Calculated properties

Task: estimate the v2-sregTM result for a tetragonal ZrCd(100) slab in P4/nmm, No. 129 (9.2 Å thick).
Answer: density of states within about 0.2 eV of the Fermi level 1.026 states/eV per atom

Q: What does optPBE-vdW give for nickel on the aluminum site in tetragonal Fe2CoAl4 in I4/mmm, No. 139 (1 out of 16) (remark: doubtful: it includes the strain energy of another functional's geometry)?
A: The substitution energy is 1.47 eV.

Q: What does r²SCAN+D3(BJ)-ATM give for gallium on the boron site in tetragonal Mg2Ir5B2Ge in P4/mbm, No. 127 (1 out of 8)?
A: The substitution energy is 2.15 eV.

Task: estimate the DFT-r2SCAN result for monoclinic TaNb2W3Al2 in C2, No. 5.
Answer: mean distance from Ta to its 14 nearest neighbours 2.950 Å and mean distance from Nb to its 14 nearest neighbours 2.952 Å

Task: estimate the DFT-PBEsol result for the (11-20) surface of NiCu2Al in R3m (3.9 Å film).
Answer: density of states within about 0.2 eV of the Fermi level 0.846 states/eV per atom

Q: What does DFT (LDA) give for iodine on the selenium site in tetragonal CaLa2Se4 in I-42d, No. 122 (1 out of 16)?
A: The substitution energy is 1.22 eV.

Task: estimate the GAM result for a monoclinic Hf2NiGe2(001) slab in C2/m, No. 12 (8.5 Å thick) (remark: doubtful: it includes the strain energy of another functional's geometry).
Answer: surface energy 2.06 J/m2

Q: What does HISS give for orthorhombic NaO in Immm, No. 71?
A: The calculated band gap is 4.97 eV.

Q: What does PET-OMat-S (machine-learned potential) give for orthorhombic MgPb2SnSe4 in Cmmm, No. 65?
A: The volume is 27.5 Å³/atom.

Q: What does MS-B86bl give for Pd2AgSn2 in P-3m1 (remark: doubtful: it includes the strain energy of another functional's geometry)?
A: The energy of formation is -0.43 eV/atom.

Q: What does DFT-PBEsol give for trigonal Cr2WMoN4 in P3m1, No. 156?
A: The elastic constant C33 is 819.1 GPa, the elastic constant C44 is 226.3 GPa and the Poisson's ratio (Hill average) is 0.241.

Q: What does optPBE-vdW give for YIn2GaAl3N7 in Cm (remark: doubtful: it includes the strain energy of another functional's geometry)?
A: The energy of mixing from In3GaAl3N7 and Y3GaAl3N7 in the Cm structure is -2.953 meV/atom.

Q: What does SevenNet-l3i5+D3(BJ) (machine-learned potential) give for Mo2S3Te in C2/m?
A: The energy of formation is -0.79 eV/atom.

Q: What does HLE17 give for trigonal Hf6CuAs2 in P31m, No. 157?
A: The density of states within about 0.4 eV of the Fermi level is 0.822 states/eV per atom.

Task: estimate the PET-OMAD-S (machine-learned potential) result for orthorhombic TaV3Cu2 in Amm2, No. 38.
Answer: elastic Debye temperature 332.0 K

Task: estimate the DFT-PBEsol result for a neutral phosphorus vacancy (9-fold site) in hexagonal CaRu6P4 in P-6m2, No. 187 (33-atom host supercell).
Answer: density of states within about 0.4 eV of the Fermi level 0.765 states/eV per atom

Q: What does DFT-HSE06 give for an orthorhombic Ag2SiTe3(010) slab in Cmc21, No. 36 (7.6 Å thick)?
A: The calculated band gap is 1.85 eV.

Q: What does DFT-HSE06 give for iron on the palladium site in cubic PtPd6Ag in Fm-3m, No. 225 (1 out of 24) (remark: doubtful: the cells may be in different spin or electronic states, so their differences needn't come from the stated change)?
A: The density of states within about 0.4 eV of the Fermi level is 0.490 states/eV per atom.

Q: What does MACE-MPA-0 (machine-learned potential) give for a monoclinic K2TeBr4I2(001) slab in C2/m, No. 12 (6.4 Å thick)?
A: The surface energy is 0.04 J/m2.

Task: estimate the SCAN+rVV10 result for hexagonal Zr4Co24GaSi13 in P-6, No. 174.
Answer: calculated gap between filled and empty levels 0.000 eV

Task: estimate the DFT-HSE06 result for neutral antisite silicon on the germanium sublattice (site 1 of 2) in monoclinic ZrGe2Si3N8 in Cc, No. 9 (28-atom host supercell).
Answer: calculated widest gap near the Fermi level 4.394 eV and calculated gap between filled and empty levels 4.394 eV

Q: What does DFT-HSE06 give for the (001) surface of YCu3P2 in C2/m (19.0 Å film)?
A: The calculated band gap is 0.00 eV.

Q: What does DFT (LDA) give for a neutral S vacancy (next to 3 In and 1 Sn) in MnSnIn4S8 in R3m (28-atom cell, from the pure elements) (remark: not the ground state; doubtful: it includes the strain energy of another functional's geometry)?
A: The defect formation energy is 2.39 eV.

Q: What does DFT-r2SCAN give for a sheet of Re2SSeTe2 in P-1 (1 layer)?
A: The calculated smallest direct gap is 1.228 eV.

Task: estimate the DFT-PBEsol result for the (100) surface of CsAgS3 in C2/c (11.2 Å film).
Answer: work function 4.85 eV

Task: estimate the HSEsol result for a neutral platinum vacancy (site 2 of 3) in monoclinic Sr2CaPt7Si2 in C2/m, No. 12 (36-atom host supercell).
Answer: density of states within about 0.4 eV of the Fermi level 0.297 states/eV per atom

Q: What does PET-MAD-S 1.6 (machine-learned potential) give for B2NP in R3m?
A: The energy of formation is -0.41 eV/atom.

Task: estimate the DFT-HSE06 result for a neutral bismuth vacancy in orthorhombic Sr2Au3Bi in Fmmm, No. 69 (36-atom host supercell).
Answer: density of states within about 0.4 eV of the Fermi level 0.320 states/eV per atom

Task: estimate the HISS+SOC result for a monoclinic BaTiO3(010) slab in C2/c, No. 15 (10.8 Å thick).
Answer: calculated smallest direct gap 5.795 eV
Experimentally, bulk BaTiO3 (P4mm) has a smallest direct gap of 3.05 eV (298 K, optical absorption).

Q: What does evGW0@r²SCAN give for a neutral Te vacancy (next to 2 Cd and 2 Zn) in Cd3ZnS3Te in P1 (32-atom cell)?
A: The calculated widest gap near the Fermi level is 2.108 eV and the calculated gap between filled and empty levels is 2.108 eV.

Q: What does DFT-r2SCAN give for nickel on the lithium site (site 1 of 3) in monoclinic Li5ReO6 in C2/m, No. 12 (1 out of 20)?
A: The lattice constant a is 4.998 Å, the lattice constant b is 8.743 Å, the lattice constant c is 4.971 Å, the mean distance from the doped site to its 6 nearest neighbours is 2.072 Å and the change in volume per atom is 0.326 %.

Q: What does DFT-HSE06 give for cubic VCr in Fd-3m, No. 227?
A: The density of states within about 0.2 eV of the Fermi level is 0.787 states/eV per atom and the mean Fermi velocity is 5.377 10⁵ m/s.